Calculated properties

Sc4IrCu2Zn (R-3m) by PET-OMAD-S (machine-learned potential) -> bulk modulus B 102 GPa
intermetallic Hf2NbIn (Cmcm, #63) by r2SCAN+SOC -> density of states within about 0.2 eV of the Fermi energy 0.858 states/eV per atom
C10H6S2 (P-1), at 0.5 GPa by PBEsol+D3(BJ) -> CBM effective mass 1.64 m0
EuCuTeF (P4/nmm, #129) by PBEsol+U -> maximum site-projected spin moment 6.745 μ_B
Ca2Au4GaGe3 (P-4m2) by LDA -> density of states within about 0.2 eV of the Fermi energy 0.405 states/eV per atom
barium calcium copper phosphide (BaCaCu8P4) (C2/m, #12), +1.5% biaxial strain in the (100) plane by r2SCAN -> unit-cell parameter a 7.819 angstrom, b-axis length 8.113 angstrom, unit-cell edge length c 7.659 angstrom, density 5.747 g/cm^3, average nearest-neighbor distance 2.427 angstrom, minimum distance from Ba to its nearest neighbors 3.295 angstrom
selenium monosulfide (P1, #1), at 1.5 GPa by r2SCAN+D3(BJ) -> calculated lowest direct bandgap 1.627 eV
intermetallic PtAlNi (P3m1, #156) by PBEsol -> ΔHf -0.38 eV per atom
2H-BaNiO3 (P63/mmc), -2% biaxial strain in the (11-20) plane by HSE06 -> unit-cell parameter a 5.578 angstrom, unit-cell edge length c 4.683 angstrom, density 6.321 g/cm^3, average nearest-neighbor distance 2.035 angstrom, minimum distance from Ni to its nearest neighbors 1.849 angstrom, d_max from Ni to its first coordination shell 1.849 angstrom; vs measured: unstrained BaNiO3 (hexagonal, P63/mmc): a = 5.629, c = 4.811 Å
MgAlInHfO6 (R3, #146) by PBEsol -> volume per atom 11.0 A^3/atom
Pt (Fm-3m), -3.6% uniaxial strain along [001], other dimensions held by BLYP -> density of states within about 0.2 eV of the Fermi energy 1.935 states/eV per atom, average electron speed at the Fermi level 3.915 10⁵ m/s, energy relative to the unstrained structure 18.41 meV atom⁻¹, uniaxial stress (+ tensile, − compressive) -9.715 GPa
Sr4Zr3O10 (I4/mmm), -1% uniaxial strain along [110] by PBEsol -> calculated Eg 3.21 eV
WSSe (P-6m2, #187), +0.5% biaxial strain in the (0001) plane by r2SCAN+D3(BJ) -> relative change in the (0001) interplanar spacing -0.191 %
nickel zinc nitride (Ni6Zn2N) (P4/mmm, #123) by SevenNet-0 (machine-learned potential) -> volume per atom 11.0 A^3/atom
strontium thioaluminate (I422, #97) by vdW-DF2 -> ΔHf -1.75 eV per atom
palladium platinum silicide (Pd2Pt2Si) (Cmmm, #65), on the lattice of Ni2Pd2Si by MVS -> calculated Eg 0.00 eV
potassium rubidium lithium telluride (KRb3Li4Te4) (Pmm2, #25) by PBEsol+D4 -> configurational energy (I4mm ordering taken as zero) -0.258 meV atom⁻¹
Hf2FeCo6 (C2/m) by PBEsol+DMFT -> maximum long-time d-shell magnetic moment in the paramagnetic phase 1.120 μ_B, largest instantaneous d-shell moment m_inst 2.016 μ_B, ratio of the quasiparticle effective mass to the band mass 1.903
oxygen (P4_2/mnm, #136), at 2 GPa by r2SCAN+D4 -> maximum site-projected spin moment 0.829 μ_B, median photon energy of the optical transitions 15.30 eV
In2GaAlSb2As2 (Cm, #8), +0.8% uniaxial strain along [001] by PBEsol -> volume per atom 28.5 A^3/atom
CaFeSb2O6 (R3, #146) by LDA -> maximum site-projected spin moment 3.498 μ_B
intermetallic V2CrMn (P4/mmm, #123) by PBEsol (remark: without LO-TO splitting) -> ω_max(Γ) 340 1/cm
ferrocene (C10H10Fe) (P2_1/c, #14), at 2 GPa by rVV10 -> volume per atom 8.0 A^3/atom
Hf2Zr2SSe7 (P3m1, #156), +3% biaxial strain in the (0001) plane, other dimensions held by rev-vdW-DF2 -> energy relative to the unstrained structure 18.06 meV atom⁻¹, half-trace of the in-plane stress tensor (compression negative) 3.747 GPa
Ba2GaNbO6 (P4/mmm) by HSE06 -> volume per atom 13.2 A^3/atom
B5N3As2 (Cm), +1% biaxial strain in the (001) plane by r2SCAN -> volume per atom 8.8 A^3/atom
ScCu2O4 (I41/a) by PBEsol (remark: without LO-TO splitting) -> ω_max(Γ) 653 1/cm
Cd3Mg2Se4Te (R3m, #160) by BEEF-vdW -> calculated lowest direct bandgap 0.324 eV
Hg3Zn5S7Se (P3m1, #156) by HSE06 -> unit-cell parameter a 3.978 angstrom, unit-cell edge length c 26.32 angstrom, density 5.673 g/cm^3, average nearest-neighbor distance 2.407 angstrom
tin telluride (Sn3Te4) (R-3m, #166), on the lattice of Pt3Te4 by rVV10 -> density of states within about 0.2 eV of the Fermi energy 0.387 states/eV per atom
cobalt indium tin antimonide (Co4InSn2Sb) (I4/mmm, #139) by HSE06 -> volume per atom 16.8 A^3/atom
strontium iron selenide (SrFe2Se6) (P-31m, #162), at 1 GPa by MS0 -> density of states within about 0.2 eV of the Fermi energy 0.444 states/eV per atom, spin polarisation near the Fermi level -25.77 %, maximum site-projected spin moment 1.787 μ_B